DFT results

Within HSE06, Ni3AuSi6 (space group R-3m) (r2SCAN structure) is found to have an a-axis ρ₀λ figure of merit in the constant-mean-free-path approximation of 12.9 ×10⁻¹⁶ Ω m², a resistivity–mean free path product for transport along c, constant-λ approximation of 63.7 ×10⁻¹⁶ Ω m² and a ρλ (constant λ, from direction-averaged σ) of 17.5 ×10⁻¹⁶ Ω m².

The reaction Ru(EtCp)(C7H8)* + H2 → RuH(C7H8)* + EtCpH on Cu2O(100) with 5.6 bridging OH per nm² (a model of copper's native oxide), carrying the product of Ru(EtCp)2 → C14H17Ru* + H* (by C-H scission, and then H2O leaves to the gas, taking the surface's OH with it) (1.43 nm² surface unit cell, gas-phase pressure of 10 Pa) was studied in transition-state theory on HSE06-D3(BJ)//r2SCAN+rVV10 (remark: not checked against measurements; the precursor's own reaction is doubtful; the reference surface relaxed to a lower form; the surface rearranged as it relaxed), where its base-10 logarithm of the per-site net rate in s⁻¹ at 150 °C, assuming no competing reactions equals -25.0, its base-10 logarithm of the per-site net rate in s⁻¹ at 250 °C, assuming no competing reactions equals -18.7, its base-10 logarithm of the per-site net rate in s⁻¹ at 350 °C, assuming no competing reactions equals -14.4 and its base-10 logarithm of the per-site net rate in s⁻¹ at 450 °C, assuming no competing reactions equals -11.3.

the N_O defect in amorphous InGaZnO4 with a low mass density of 4.75 g cm⁻³ (O site, pre-defect bonds to In of 2.11/2.14/2.26 Å, EF = EC, vs. ½N2 and ½O2) was studied in HSE06 (relaxed in HSE06) (remark: a learned potential made the glass; not checked against measurements, and a related check on crystals missed; one site in one model), where its E_f (q = +1) equals 5.58 eV, its E_f (q = 0) equals 4.51 eV and its E_f (q = -1) equals 3.81 eV.

An O atom (neighbours Zn at 1.94 Å (which has 4 O), In at 2.13 Å (6 O), In at 2.14 Å (6 O), Zn at 2.18 Å (5 O)) in a-InZnO (In:Zn = 1:1) (sample 2, generated by quenching, no defect introduced, smeared by 1 eV, energy axis anchored to the peak position measured for ZnO) was studied in r2SCAN with a full core hole (remark: not checked against measurements; a learned potential made the glass), where its X-ray absorption cross-section σ at O K-edge peak 1 of 2 equals 0.76 Mb and its σ_peak (O K-edge, 2nd of 2 peaks) equals 0.97 Mb.

the gas-phase reaction InH2Me → InHMe + H was studied in a collision-limit estimate on ωB97M-V//PBE0-D3(BJ) (remark: not checked against measurements), where its upper limit of log10 k∞ (k∞ in s⁻¹) at 200 °C equals -16.7, its upper limit of log10 k∞ (k∞ in s⁻¹) at 300 °C equals -10.8 and its upper limit of log10 k∞ (k∞ in s⁻¹) at 400 °C equals -6.7.

Within r2SCAN+rVV10 with PBEsol's Born charges and ε∞, a superlattice built from repeated rutile TiO2/ZrO2 (110) bilayers (alternating 2 and 1 cation planes, relaxed to zero stress, space group P-1, ideal rutile axes with a ≤ b, single-domain response at constant strain and 0 K) (remark: this method missed its lab check; the rutile cell can't hold a distortion that may lower it; undoped rutile TiO2 comes out much too soft) is found to have an out-of-plane dielectric constant between fields of ±1 MV/cm of 72.9, an induced polarization perpendicular to the layers at E = 1 MV/cm of 6.37 μC/cm² and a dielectric energy density under a field of 1 MV/cm applied normal to the layers of 3.15 J/cm³.

Within PBEsol on HSE06 geometries, the W interstitial (W_i) in sapphire (alumina) (charge +1, spin 1/2, about Ci symmetry, nucleus: Al with 6 O at 1.83 to 2.01 Å, 2.86 Å from the atom with the most spin, mean of 2 alike) (remark: the sign means little, as η is near 1) is found to have an aluminum-27 nuclear quadrupole coupling eQV_zz/h of -2.85 MHz.

Within HSE06-D3//r2SCAN+rVV10, CF4 adsorbed on Si(100)-(2×1), with one Cl on each dimer atom (coverage 0.85 per nm², intact) (remark: not checked against measurements) is found to have an adsorption energy E_ads (negative = exothermic) of -0.10 eV.

a Pca2_1 ZrO2 (011) slab in vacuum (8 cation layers) (polar c axis, 1 O replaced by N on the positive surface and as many H⁺ adsorbed on the negative surface per 38 Å² cell) was studied in r2SCAN+rVV10 (remark: not checked against measurements), where its relative change in interlayer spacing from the bulk value for cation layers 1 and 2 (layer 1 at the positive face of the polarisation) equals -28.5 %, its relative change in interlayer spacing from the bulk value for cation layers 2 and 3 (layer 1 at the positive face of the polarisation) equals 12.7 %, its relative change in interlayer spacing from the bulk value for cation layers 3 and 4 (layer 1 at the positive face of the polarisation) equals -3.7 %, its relative change in interlayer spacing from the bulk value for cation layers 4 and 5 (layer 1 at the positive face of the polarisation) equals 2.8 %, its relative change in interlayer spacing from the bulk value for cation layers 5 and 6 (layer 1 at the positive face of the polarisation) equals -2.5 % and its relative change in interlayer spacing from the bulk value for cation layers 6 and 7 (layer 1 at the positive face of the polarisation) equals 4.8 %.

Within B2GP-PLYP-D3(BJ)//ωB97X-D3(BJ), the gas-phase dissociative electron attachment e⁻ + Zr(OH)2 → Zr(OH) + OH⁻ (remark: not checked against measurements; a ground state's spin is unsure; spin-contaminated) is found to have a thermodynamic threshold (T = 0 K) of 3.74 eV.

Within PBEsol, the band of the antisymmetric deformation of CH3 bonded to Si (4 modes per cell) at the reacting site after the step O-H* + SiMe3Cl → O-SiMe2Cl* + CH4 on amorphous SiO2 with 4.1 OH per nm² (1.5 nm² cell) (remark: such values missed their lab check in r2SCAN+rVV10; one small patch, and a learned potential made the glass; the product may have lower forms) is found to have an ω_harm (intensity-weighted mean) of 1376 cm⁻¹.

the gas-phase reaction SiEtF3 → SiHF3 + C2H4 was studied in transition-state theory on ωB97M-V//PBE0-D3(BJ) (remark: not checked against measurements), where its log10 of the high-pressure-limit rate constant in s⁻¹ at 200 °C equals -26.9, its log10 of the high-pressure-limit rate constant in s⁻¹ at 300 °C equals -20.0 and its log10 of the high-pressure-limit rate constant in s⁻¹ at 400 °C equals -15.1.

dissociation of adsorbed SiHOC(CH3)(CHC(CH3)(O)) into acac* and SiH* on Ni(111) (acac: acetylacetonate) was studied in harmonic transition-state theory on RPBE//rev-vdW-DF2, where its log10(k1/s⁻¹), forward step, T = 200 °C equals 5.5, its log10(k1/s⁻¹), forward step, T = 300 °C equals 6.9, its log10(k1/s⁻¹), forward step, T = 400 °C equals 7.8 and its log10 of the site-normalized backward rate constant in s⁻¹ at unit coverages, 300 °C equals 10.1.

OH adsorbed on 4H-SiC(0001), with one OH on each top Si atom (coverage 1.02 per nm², reacted: OH2 (with H from the surface, unbound)) was studied in r2SCAN+rVV10 (remark: not checked against measurements; an idealized termination; other products may be lower), where its reaction energy for chemisorption from the gas, with reaction at the surface (negative = exothermic) equals -0.65 eV.

Within r2SCAN, wurtzite-type AlN with indium substituted on 33.3% of the cation sites ((0001) film, -2% epitaxial strain, one Al32In16N48 SQS supercell) (remark: not checked against measurements) is found to have a static k value perpendicular to the c-axis at fixed strain of 8.76 and a static dielectric constant along c at fixed strain of 10.12.

An In atom (neighbours O at 2.07, 2.09, 2.16, 2.21 and 2.34 Å; nearest metal Zn at 3.21 Å; 2.28 Å from the defect) at an O vacancy (charge +1; the missing O was bonded to 2 In and 2 Zn; nearest metals In at 1.8 Å, In at 2.3 Å, Zn at 2.5 Å, Zn at 2.9 Å and Zn at 2.9 Å) in a-InZnO (In:Zn = 1:3) was studied in LAK on r2SCAN geometries (remark: not checked against measurements; a learned potential made the glass; it may ionize in a larger cell; the isotropic part lacks core polarization; this form is never the stable one in HSE06), where its A_iso(¹¹⁵In) equals 356 MHz, its weakest principal hyperfine coupling to the indium-115 nucleus equals 344 MHz, its principal value of A(¹¹⁵In) with the second-largest magnitude equals 347 MHz and its strongest principal hyperfine coupling to the indium-115 nucleus equals 378 MHz.